| crystal | space group | method | mean atoms-in-molecules (AIM) basin volume for C [Å^3] | mean atoms-in-molecules (AIM) basin volume for H [Å^3] | mean atoms-in-molecules (AIM) basin volume for O [Å^3] | mean atoms-in-molecules (AIM) basin volume for N [Å^3] | mean atoms-in-molecules (AIM) basin volume for S [Å^3] | mean atoms-in-molecules (AIM) basin volume for Cl [Å^3] |
|---|---|---|---|---|---|---|---|---|
| C11H14ClNOS | P21, No. 4 | r2SCAN+rVV10 | 10.0 | 6.7 | 18.6 | 15.2 | 14.6 | 30.6 |